DFT results

Si(001)–SiO2 interface model 3, Si dangling bond (backed by three Si, a centre of the Pb family) with added NH2 (charge 0; 0.1 Å into the amorphous SiO2 from the interface; nearest its centre are N at 0.2 Å, H at 1.1 Å and H at 1.1 Å) in a stack | PBEsol on HSE06 geometries (remark: atoms' shifts narrowly missed their lab check; one small model of the interface) | initial-state Si 2p binding-energy shift caused by the defect (mean over 2 atoms 4.0 Å from the defect's centre) 0.03 eV | initial-state Si 2p binding-energy shift caused by the defect (one atom 4.2 Å from the defect's centre) 0.03 eV | initial-state O 1s binding-energy shift caused by the defect (mean over 2 atoms 4.3 Å from the defect's centre) 0.02 eV | initial-state O 1s binding-energy shift caused by the defect (one atom 4.6 Å from the defect's centre) 0.07 eV | initial-state Si 2p binding-energy shift caused by the defect (one atom 4.6 Å from the defect's centre) 0.09 eV
SiO2/Si0.75Ge0.25(001) strained to Si, interstitial H (charge +1; 6.8 Å into the Si0.75Ge0.25 from the interface; nearest its centre are H at 0.0 Å, Si at 1.6 Å and Ge at 1.7 Å) in a stack | PBEsol on HSE06 geometries (remark: atoms' shifts narrowly missed their lab check; one small model of the interface; the alloy is an ordered stand-in) | initial-state Si 2p binding-energy shift caused by the defect (one atom 1.6 Å from the defect's centre) 0.72 eV | initial-state Ge 2p binding-energy shift caused by the defect (one atom 1.7 Å from the defect's centre) 0.90 eV | initial-state Si 2p binding-energy shift caused by the defect (mean over 2 atoms 3.0 Å from the defect's centre) 0.32 eV | initial-state Ge 2p binding-energy shift caused by the defect (one atom 3.0 Å from the defect's centre) 0.40 eV | initial-state Si 2p binding-energy shift caused by the defect (one atom 3.1 Å from the defect's centre) 0.37 eV | initial-state Si 2p binding-energy shift caused by the defect (one atom 3.2 Å from the defect's centre, the lower in value of 2 sorts there) 0.35 eV